Calculated properties

Task: estimate the RPA@r2SCAN result for NiPdCuSn in F-43m.
Answer: energy of mixing from Ni2CuSn and Pd2CuSn in the Fm-3m structure 29.62 meV/atom

Q: What does DFT-HSE06 give for Ca$_2$AgZn$_2$P$_3$ in P6$_3$/mmc, no. 194?
A: The calculated widest gap near the Fermi level is 0.412 eV and the calculated gap between filled and empty levels is 0.412 eV.

Q: What does DFT-HSE06 give for Au$_2$CuAgS$_8$ in P2, no. 3?
A: The formation energy is 0.0 eV per atom.

Q: What does LAK give for the (010) surface of BaN$_6$ in P2$_1$/m, no. 11 (10.8 Å slab)?
A: The ionization energy is 5.5 eV.

Task: estimate the r2SCAN+SOC result for the (0001) surface of Ir in P6$_3$/mmc, no. 194 (15.5 Å slab).
Answer: surface energy 2.5 J/m²

Q: What does DFT-r2SCAN give for Mn at the W position (site 1 of 3) in W$_2$N$_3$ in Cm, no. 8 (1-in-12 replacement)?
A: The substitution energy is 1.9 eV.

Task: estimate the DFT-HSE06 result for Cl substituting for O in Na2LaO6I in R-3 (1 in 18) (remark: doubtful).
Answer: substitution energy 1.4 eV

Q: What does HISS give for a neutral vacant Cl site (VCl) in a sheet of CaMnCl₆ (32 atoms/cell)?
A: The calculated widest gap near the Fermi level is 2.542 eV, the calculated gap between filled and empty levels is 2.542 eV, the net spin moment of the cell is 13 μB and the largest spin moment on one atom is 3.809 μB.

Q: What does HSE12 give for the (100) surface of CoAg3Cu2 in C2/m (8.2 Å film) (remark: doubtful)?
A: The work function is 4.3 eV.

Q: What does PET-OMat-S (machine-learned potential) give for Ta at the Y position (next to 12 Cu, 1 Ga and 3 Y) in Y$_3$Cu$_8$Ga in Cm, no. 8 (1-in-9 replacement)?
A: The substitution energy is 2.0 eV.

Q: What does DFT-PBEsol give for the (100) surface of MnCo$_3$ in I4/mmm, no. 139 (8.6 Å slab) (remark: doubtful)?
A: The work function is 4.7 eV.

Task: estimate the DFT-HSE06 result for the (001) surface of Na$_4$LiI$_5$ in Immm, no. 71 (11.2 Å slab).
Answer: calculated band gap 4.1 eV

Q: What does DFT-HSE06 give for vanadium at the Ti position in K$_2$HTiF$_7$ in P2$_1$/m, no. 11 (1-in-4 replacement)?
A: The lattice constant a is 6.127 Å, the lattice constant b is 5.992 Å, the lattice constant c is 9.302 Å, the mean distance from the doped site to its 6 nearest neighbours is 1.842 Å and the change in volume per atom is -0.390 %.

Task: estimate the vdW-DF-C09 result for Br substituting for I in a sheet of Ca2MnI6 (1 in 24).
Answer: ionization energy 6.1 eV

Q: What does DFT (LDA) give for Hf at the Cu position in BaCu$_2$O$_2$ in I4$_1$/amd, no. 141 (1-in-12 replacement) (remark: doubtful)?
A: The net spin moment of the cell is 0.412 μB and the largest spin moment on one atom is 0.167 μB.

Task: estimate the r2SCAN+SOC result for neutral H at an interstitial site in Y$_8$As$_3$PS$_3$ in R$\bar{3}$m, no. 166 (30 atoms per supercell, pure elements as reference) (remark: doubtful: it includes the strain energy of another functional's geometry).
Answer: formation energy -0.6 eV

Q: What does optPBE-vdW give for the (10$\bar{1}$0) surface of Y$_6$RuGa$_2$ in P$\bar{6}$2m, no. 189 (20.0 Å slab) (remark: doubtful: it includes the strain energy of another functional's geometry)?
A: The surface energy is 1.1 J/m².

Task: estimate the DFT-r2SCAN result for MgSc2Zn in Fm-3m.
Answer: volume 21 Å³ per atom

Task: estimate the DFT-r2SCAN result for Ra$_2$LuMoO$_6$ in Fm$\bar{3}$m, no. 225.
Answer: lattice constant a 8.405 Å

Task: estimate the revTPSS result for PtPb$_3$Bi in P4$_2$/mnm, no. 136.
Answer: density of states within about 0.4 eV of the Fermi level 0.434 states/eV per atom

Task: estimate the DFT-r2SCAN result for a (100) film of PtZn3 (about 8 Å thick, with Ni for the outermost Pt) (remark: doubtful).
Answer: density of states within about 0.2 eV of the Fermi level 0.314 states/eV per atom

Q: What does r2SCAN+rVV10 give for RbLiRhF$_6$ in P312, no. 149?
A: The volume is 16 Å³ per atom.

Q: What does DFT-HSE06 give for CuAu$_3$In$_5$Sn$_3$ in Cm, no. 8?
A: The volume is 24 Å³ per atom.

Q: What does DFT-PBEsol give for CaIrO$_4$ in P2$_1$/c, no. 14?
A: The formation energy is -1.5 eV per atom.

Task: estimate the r2SCAN+SOC result for the (100) surface of SrHfPt in P4/nmm, no. 129 (7.0 Å slab).
Answer: density of states within about 0.2 eV of the Fermi level 1.095 states/eV per atom

Task: estimate the DFT-PBEsol result for the neutral K vacancy in KMnCl$_3$ in I4/mcm, no. 140 (30 atoms/cell) (remark: doubtful).
Answer: net spin moment of the cell 0.078 μB and largest spin moment on one atom 4.228 μB

Q: What does r2SCAN+rVV10 give for Fe at the vanadium position in 1T-VS$_2$ (dopant: Fe, 11.1%) (remark: doubtful: the run may have ended in a false, metastable or unconverged electronic or spin state)?
A: The density of states within about 0.4 eV of the Fermi level is 0.291 states/eV per atom, the spin polarisation near the Fermi level is 48.51 %, the net spin moment of the cell is 7.986 μB and the largest spin moment on one atom is 1.313 μB.

Q: What does SevenNet-l3i5 (machine-learned potential) give for the (110) surface of LaOH in F$\bar{4}$3m, no. 216 (11.9 Å slab)?
A: The surface energy is 0.7 J/m².

Q: What does DFT-r2SCAN give for K at the La position in La$_2$ScPd$_4$Sb$_3$ in C222, no. 21 (1-in-6 replacement)?
A: The lattice constant a is 6.339 Å, the lattice constant b is 6.344 Å, the lattice constant c is 11.33 Å, the mean distance from the doped site to its 17 nearest neighbours is 3.586 Å and the change in volume per atom is 0.337 %.

Q: What does PBEsol+DMFT give for La5FeAg2 in Pbam?
A: The largest lasting moment of a d shell in the paramagnet is 0.175 μB, the largest instantaneous moment of a d shell is 1.742 μB and the mass enhancement of the quasiparticles is 1.047.

Q: What does DFT-HSE06 give for the (010) surface of Ni3Te2Se4 in C2/m (3.7 Å film)?
A: The work function is 5.0 eV.

Task: estimate the DFT-PBEsol result for La2MnReIn10 in I4/mmm.
Answer: volume 24 Å³ per atom